With transition-state theory on PBEsol with r2SCAN+rVV10's prefactor, we obtain for a single W adatom on Cu(100) under 3% of biaxial compression (remark: not checked against measurements; the adatom is metastable, as it's lower once it enters or rearranges the surface; functionals disagree on its spin) a hopping rate per path in the easiest direction at 25 °C of 0.40 s⁻¹, a hopping rate per path in the easiest direction at 100 °C of 150 s⁻¹, a hopping rate per path in the easiest direction at 250 °C of 120000 s⁻¹ and a hopping rate per path in the easiest direction at 400 °C of 5.2e+06 s⁻¹.
With transition-state theory on PBEsol with r2SCAN+rVV10's prefactor, we obtain for an isolated Sn adatom on Cl-passivated Si(111) with one Cl per top-layer Si atom (remark: the same calculation in r2SCAN+rVV10 missed its lab check on barriers; the adatom is metastable, as it's lower once it enters or rearranges the surface) a hopping rate per path in the easiest direction at 25 °C of 1200 s⁻¹, a hopping rate per path in the easiest direction at 100 °C of 93000 s⁻¹, a hopping rate per path in the easiest direction at 250 °C of 1.3e+07 s⁻¹ and a hopping rate per path in the easiest direction at 400 °C of 2.1e+08 s⁻¹.